{"formula": "amorphous C₆₉H₃₁ (mass density 1.988 g cm⁻³)", "xc": "r²SCAN+rVV10", "remark": "a learned potential made the glass", "modulus of elasticity [GPa]": 166, "average atomic coordination": 3.23, "mean bond length [Å]": 1.437, "per-atom formation energy [eV per atom]": 0.235, "pressure [GPa]": 7.1}
{"formula": "amorphous C52N27Si21 at 3.079 g/cm³", "xc": "r²SCAN+rVV10", "remark": "a learned potential made the glass", "modulus of elasticity [GPa]": 345, "average atomic coordination": 3.43, "mean bond length [Å]": 1.618, "per-atom formation energy [eV per atom]": -0.0528, "pressure [GPa]": 11}
{"formula": "amorphous H38C33Si29 at 1.849 g/cm³", "xc": "r²SCAN+rVV10", "remark": "a learned potential made the glass", "modulus of elasticity [GPa]": 88.2, "mean bond length [Å]": 1.894, "per-atom formation energy [eV per atom]": 0.00784, "pressure [GPa]": -2.3}
{"formula": "amorphous Si85C15 at 2.244 g/cm³", "xc": "r²SCAN+rVV10", "remark": "a learned potential made the glass", "modulus of elasticity [GPa]": 117, "mean bond length [Å]": 2.252, "per-atom formation energy [eV per atom]": 0.294, "pressure [GPa]": -4.6}
{"formula": "amorphous Si52N29C10H9 at 2.494 g/cm³", "xc": "r²SCAN+rVV10", "remark": "a learned potential made the glass", "modulus of elasticity [GPa]": 170, "mean bond length [Å]": 1.937, "per-atom formation energy [eV per atom]": -0.400, "pressure [GPa]": -3.4}
{"formula": "amorphous Si₄₀C₁₄N₃₁H₁₅ (mass density 2.283 g cm⁻³)", "xc": "r²SCAN+rVV10", "remark": "a learned potential made the glass", "modulus of elasticity [GPa]": 149, "mean bond length [Å]": 1.821, "per-atom formation energy [eV per atom]": -0.499, "pressure [GPa]": -5.3}
{"formula": "amorphous Si₂₄B₁₃C₅₇H₆ (mass density 2.002 g cm⁻³)", "xc": "r²SCAN+rVV10", "remark": "a learned potential made the glass", "modulus of elasticity [GPa]": 145, "mean bond length [Å]": 1.749, "per-atom formation energy [eV per atom]": 0.408, "pressure [GPa]": -3.0}
{"formula": "amorphous Si73H18O9 at 1.981 g/cm³", "xc": "r²SCAN+rVV10", "remark": "a learned potential made the glass", "modulus of elasticity [GPa]": 73.1, "average atomic coordination": 3.75, "mean bond length [Å]": 2.279, "per-atom formation energy [eV per atom]": -0.151, "pressure [GPa]": -1.0}
{"formula": "amorphous Si₅₂C₇N₁₉H₂₂ (mass density 2.569 g cm⁻³)", "xc": "r²SCAN+rVV10", "remark": "a learned potential made the glass", "modulus of elasticity [GPa]": 146, "mean bond length [Å]": 2.023, "per-atom formation energy [eV per atom]": -0.200, "pressure [GPa]": 5.5}
{"formula": "amorphous Si49H30N21 at 2.051 g/cm³", "xc": "r²SCAN+rVV10", "remark": "a learned potential made the glass", "modulus of elasticity [GPa]": 77.6, "mean bond length [Å]": 2.034, "per-atom formation energy [eV per atom]": -0.283, "pressure [GPa]": -0.22}
{"formula": "amorphous Si₁₆C₅₀H₃₄ (mass density 2.089 g cm⁻³)", "xc": "r²SCAN+rVV10", "remark": "a learned potential made the glass", "modulus of elasticity [GPa]": 139, "average atomic coordination": 3.63, "mean bond length [Å]": 1.726, "per-atom formation energy [eV per atom]": 0.174, "pressure [GPa]": 3.0}
{"formula": "amorphous Si65H35 at 1.996 g/cm³", "xc": "r²SCAN+rVV10", "remark": "a learned potential made the glass", "modulus of elasticity [GPa]": 68.0, "average atomic coordination": 4.00, "mean bond length [Å]": 2.337, "per-atom formation energy [eV per atom]": 0.195, "pressure [GPa]": 2.3}
{"formula": "amorphous C₅₈H₄₂ (mass density 1.624 g cm⁻³)", "xc": "r²SCAN+rVV10", "remark": "a learned potential made the glass", "modulus of elasticity [GPa]": 81.3, "average atomic coordination": 3.28, "mean bond length [Å]": 1.440, "per-atom formation energy [eV per atom]": 0.118, "pressure [GPa]": 3.0}
{"formula": "amorphous Si58C37H5 at 2.432 g/cm³", "xc": "r²SCAN+rVV10", "remark": "a learned potential made the glass", "modulus of elasticity [GPa]": 167, "mean bond length [Å]": 2.020, "per-atom formation energy [eV per atom]": 0.236, "pressure [GPa]": -5.4}
{"formula": "amorphous Si₈₁C₅N₇H₇ (mass density 2.258 g cm⁻³)", "xc": "r²SCAN+rVV10", "remark": "a learned potential made the glass", "modulus of elasticity [GPa]": 113, "average atomic coordination": 3.90, "mean bond length [Å]": 2.256, "per-atom formation energy [eV per atom]": 0.146, "pressure [GPa]": -1.4}
{"formula": "amorphous Si₁₀C₅₆N₈H₂₆ (mass density 2.795 g cm⁻³)", "xc": "r²SCAN+rVV10", "remark": "a learned potential made the glass", "modulus of elasticity [GPa]": 339, "average atomic coordination": 3.67, "mean bond length [Å]": 1.593, "per-atom formation energy [eV per atom]": 0.197, "pressure [GPa]": 21}
{"formula": "amorphous Si₂₆C₅₃N₁₄O₇ (mass density 2.955 g cm⁻³)", "xc": "r²SCAN+rVV10", "remark": "a learned potential made the glass", "modulus of elasticity [GPa]": 269, "average atomic coordination": 3.43, "mean bond length [Å]": 1.655, "per-atom formation energy [eV per atom]": -0.163, "pressure [GPa]": 8.7}
{"formula": "amorphous Si₆₇H₃₃ (mass density 2.074 g cm⁻³)", "xc": "r²SCAN+rVV10", "remark": "a learned potential made the glass", "modulus of elasticity [GPa]": 76.6, "average atomic coordination": 4.01, "mean bond length [Å]": 2.329, "per-atom formation energy [eV per atom]": 0.207, "pressure [GPa]": 3.2}
{"formula": "amorphous As₂₀Te₈₀", "xc": "r²SCAN+rVV10", "remark": "a learned potential made the glass", "modulus of elasticity [GPa]": 19.2, "average atomic coordination": 2.37, "per-atom formation energy [eV per atom]": 0.125}
{"formula": "amorphous Si75H20C5 at 2.167 g/cm³", "xc": "r²SCAN+rVV10", "remark": "a learned potential made the glass", "modulus of elasticity [GPa]": 91.5, "average atomic coordination": 3.99, "mean bond length [Å]": 2.325, "per-atom formation energy [eV per atom]": 0.208, "pressure [GPa]": 1.6}
{"formula": "amorphous Ge₂₁Te₇₉", "xc": "r²SCAN+rVV10", "remark": "a learned potential made the glass", "modulus of elasticity [GPa]": 20.0, "average atomic coordination": 2.56, "mean bond length [Å]": 2.719, "per-atom formation energy [eV per atom]": 0.0829}
{"formula": "amorphous 48.6SiO₂·20.3Na₂O·14.9B₂O₃·16.2BaO", "xc": "r²SCAN+rVV10", "remark": "a learned potential made the glass", "modulus of elasticity [GPa]": 43.8, "mean cation coordination number": 4.65, "mean bond length [Å]": 2.095, "per-atom formation energy [eV per atom]": -2.75}
{"formula": "amorphous Si54N31H15 at 2.402 g/cm³", "xc": "r²SCAN+rVV10", "remark": "a learned potential made the glass", "modulus of elasticity [GPa]": 134, "average atomic coordination": 3.62, "mean bond length [Å]": 1.979, "per-atom formation energy [eV per atom]": -0.455, "pressure [GPa]": -1.1}
{"formula": "amorphous Si59C41 at 2.399 g/cm³", "xc": "r²SCAN+rVV10", "remark": "a learned potential made the glass", "modulus of elasticity [GPa]": 173, "mean bond length [Å]": 2.016, "per-atom formation energy [eV per atom]": 0.300, "pressure [GPa]": -8.9}
{"formula": "amorphous Si₆₄H₃₆ (mass density 1.989 g cm⁻³)", "xc": "r²SCAN+rVV10", "remark": "a learned potential made the glass", "modulus of elasticity [GPa]": 66.4, "average atomic coordination": 3.99, "mean bond length [Å]": 2.339, "per-atom formation energy [eV per atom]": 0.202, "pressure [GPa]": 2.1}
{"formula": "amorphous Si₉₁C₉ (mass density 2.458 g cm⁻³)", "xc": "r²SCAN+rVV10", "remark": "a learned potential made the glass", "modulus of elasticity [GPa]": 132, "mean bond length [Å]": 2.277, "per-atom formation energy [eV per atom]": 0.274, "pressure [GPa]": 0.68}
{"formula": "amorphous B₄₉N₂₁H₃₀ (mass density 2.651 g cm⁻³)", "xc": "r²SCAN+rVV10", "remark": "a learned potential made the glass", "modulus of elasticity [GPa]": 434, "average atomic coordination": 4.74, "mean bond length [Å]": 1.639, "per-atom formation energy [eV per atom]": -0.192, "pressure [GPa]": 30}
{"formula": "amorphous Si₃₈N₂₇H₃₅ (mass density 2.098 g cm⁻³)", "xc": "r²SCAN+rVV10", "remark": "a learned potential made the glass", "modulus of elasticity [GPa]": 87.7, "mean bond length [Å]": 1.856, "per-atom formation energy [eV per atom]": -0.469, "pressure [GPa]": 0.39}
{"formula": "amorphous Si₆₄N₂₇O₉ (mass density 2.570 g cm⁻³)", "xc": "r²SCAN+rVV10", "remark": "a learned potential made the glass", "modulus of elasticity [GPa]": 149, "average atomic coordination": 3.52, "mean bond length [Å]": 2.008, "per-atom formation energy [eV per atom]": -0.720, "pressure [GPa]": -1.4}
{"formula": "amorphous Si₆₂N₇O₇H₂₄ (mass density 2.322 g cm⁻³)", "xc": "r²SCAN+rVV10", "remark": "a learned potential made the glass", "modulus of elasticity [GPa]": 98.6, "mean bond length [Å]": 2.162, "per-atom formation energy [eV per atom]": -0.225, "pressure [GPa]": 4.3}
{"formula": "amorphous Si₄₀C₆₀ (mass density 2.360 g cm⁻³)", "xc": "r²SCAN+rVV10", "remark": "a learned potential made the glass", "modulus of elasticity [GPa]": 203, "mean bond length [Å]": 1.845, "per-atom formation energy [eV per atom]": 0.434, "pressure [GPa]": -6.3}
{"formula": "amorphous Si₂₁C₅₄N₁₁H₁₄ (mass density 2.709 g cm⁻³)", "xc": "r²SCAN+rVV10", "remark": "a learned potential made the glass", "modulus of elasticity [GPa]": 273, "average atomic coordination": 3.53, "mean bond length [Å]": 1.681, "per-atom formation energy [eV per atom]": 0.113, "pressure [GPa]": 5.0}